Computed values

When gaseous PbF3⁻ (singlet, anion of: lead trifluoride) is calculated with ωB97X-D3(BJ), the Hirshfeld charge on Pb is 0.34 e and the Hirshfeld (stockholder) charge of each F atom is -0.45 e.